Computed values

formula & space group & case & functional & calculated bandgap [eV] \\
\hline
Sr4S3Se & Pm-3m & - & ωB97X & 7.9 \\
MgCa2F6 & P-31m & +3% uniaxial strain along [0001], other dimensions held & HSE06 & 9.0 \\
SrPdCu4 & F-43m & - & HISS+SOC & 0.0 \\
ZnAt2 & C2/c & - & HSE06+D3 & 3.2 \\